DFT results

1. SiH3SiHSiH3 adsorbed on NiSi(111) exposing both Ni and Si atoms: rev-vdW-DF2 q_ads (Bader) 0.04 e, ΔΦ_ads at an area of 1.16 nm² per adsorbate -0.12 eV, maximum harmonic vibrational wavenumber of the adsorbate 2152 1/cm
2. EtSH adsorbed on hydroxylated monoclinic HfO2(001), with 7.6 bridging OH per nm², associative (non-dissociative) adsorption at 0.95 nm⁻²: r²SCAN+rVV10 adsorbate net charge from Bader analysis 0.07 e, vacuum level shift ΔE_vac due to adsorption -0.66 eV